According to QSGW, CaAl2Si2-type BaMg2As2 (P-3m1) has a computed band gap of 2.38 eV.
According to the study of a defect (r2SCAN, against HSE06's band edges), a Rh$_{i}$ center in ordered Ge$_{0.125}$Si$_{0.875}$ (P$\bar{4}$3m) has a defect's formation energy in mid-gap, under the growth that favours it of 2.87 eV and an interstitial's formation energy in mid-gap, from its element of 1.15 eV.